At the r2SCAN meta-GGA level, monoclinic Ga11BiBa2O20 (Cm) shows an effective mass of holes at 23° to the ab-plane normal of 11 m_e, a hole effective mass along [010] of 13 m_e and a hole eff. mass (8° from [10−1]) of 18 m_e.

At the r2SCAN meta-GGA level, monoclinic OsTl2Na2O6 (C2/m) shows a hole effective mass mh* at 3° from [001] of 0.072 m_e, a hole effective mass along [010] of 0.39 m_e and a hole effective mass mh* at 3° from the (100) normal of 0.62 m_e.